Computed values

La2AlVO6 in P2_1/c / HSE06 hybrid DFT / calculated band gap 2.77 eV
ScCoIrSi2 in I-4m2 / r2SCAN meta-GGA / ρλ figure of merit along the worst transport axis 18.2 ×10⁻¹⁶ Ω m²
Li2DyYS4 in P2/m / r2SCAN meta-GGA / mean atoms-in-molecules (AIM) charge on Li 0.91 e / mean atoms-in-molecules (AIM) charge on Dy 1.95 e / mean atoms-in-molecules (AIM) charge on Y 2.02 e / mean atoms-in-molecules (AIM) charge on S -1.45 e
Tl2Pb2InBr7 in Imm2 / r2SCAN+rVV10 / per-atom electron population of the occupied Tl(6s) states 2.0 / DOS-weighted average of E − E_VBM over occupied Tl 6s states -3.91 eV / per-atom electron population of the occupied Tl(6p) states 0.8 / per-atom electron population of the occupied Pb(6s) states 2.0 / DOS-weighted average of E − E_VBM over occupied Pb 6s states -6.85 eV / per-atom electron population of the occupied Pb(6p) states 1.4
C18H13BrN2O in P-1 / HSE06 hybrid DFT / calculated band gap 3.61 eV
Mn2Sn in P63/mmc / r2SCAN meta-GGA / magnetic moment 0.00 μB/atom [experimental value: saturation moment per atom = 0.9 μB]
Cu3VTe2S2 in Cmm2 / r2SCAN meta-GGA / r2SCAN E_g w/o SOC 0.69 eV
Sr3Ag3Al8 in Immm / r2SCAN meta-GGA / mean atoms-in-molecules (AIM) charge on Sr 1.30 e / mean atoms-in-molecules (AIM) charge on Ag -1.09 e / mean atoms-in-molecules (AIM) charge on Al -0.08 e